DFT results

1. hydroxylated monoclinic ZrO2(-111), with 4.5 bridging OH per nm², surface Zr atom (bonded to 6 O, and to O of the adsorbate; 1.8 Å below the adsorbate-free surface's top heavy atom) beside intact adsorbed MoO2Cl2, coverage 0.75 per nm²: r2SCAN ΔSCF on r2SCAN+rVV10 geometries (remark: its lab check passed, but had no case like this; its calibration, in a metal, may not carry over; a bond of the surface opens; less sure for a transition metal in a compound) binding energy Eb of the zirconium 3d5/2 level with respect to the vacuum level of the surface without adsorbates (calibrated to one measured line) 186.22 eV